DFT results

When the (100) surface of ordered Ga0.2Al0.8Sb in Imm2 is calculated with DFT-r2SCAN, the surface energy is 0.6 J/m2.